First-principles data

compound & space group & system & functional & result \\
\hline
Tl$_8$SeS$_4$Te$_3$ & #35 & - & DFT (PBEsol) & unit-cell parameter a 6.973 angstrom; unit-cell edge length b 11.45 angstrom; cell parameter along the c axis 11.26 angstrom \\
tungsten sulfoselenide (WSeS) & - & two-dimensional crystal & DFT (PBEsol) & unit-cell parameter a 3.207 angstrom; thickness t measured between outermost atomic centres 3.243 angstrom \\